First-principles data

| Compound | Symmetry | Functional | Result |
|---|---|---|---|
| Sb4O7 | P-1 | HSE06 | calculated lowest direct bandgap 3.84 eV; calculated Eg^SOC 3.72 eV; calculated direct band gap with SOC 3.82 eV |
| FeAlF6 | R-3 | GW (G0W0 from r²SCAN) | calculated lowest direct bandgap 6.95 eV; calculated Eg^SOC 6.95 eV; Z_VBM 0.77; Z_CBM 0.70 |
| monoclinic C7H7NO2 | P2_1 | HSE06 | calculated lowest direct bandgap 4.87 eV; calculated Eg^SOC 4.83 eV |
| orthorhombic PbLiCs2Br5 | Cmc2_1 | r²SCAN+rVV10 | calculated lowest direct bandgap 3.50 eV; calculated Eg^SOC 2.87 eV |
| orthorhombic PtPd2HgO6 | Cmmm | HSE06 | calculated lowest direct bandgap 0.32 eV; calculated Eg^SOC 0.15 eV; calculated direct band gap with SOC 0.15 eV |
| triclinic TlLi2CsBr6 | P1 | HSE06 | calculated lowest direct bandgap 2.46 eV; calculated Eg^SOC 2.37 eV; calculated direct band gap with SOC 2.37 eV |
| monoclinic TlNa3K2Br6 | C2/m | HSE06 | calculated lowest direct bandgap 4.61 eV; calculated Eg^SOC 4.10 eV; calculated direct band gap with SOC 4.27 eV |
| hexagonal AuCuBa2Sb2 | P-6m2 | HSE06 | calculated lowest direct bandgap 0.22 eV; calculated Eg^SOC 0.00 eV |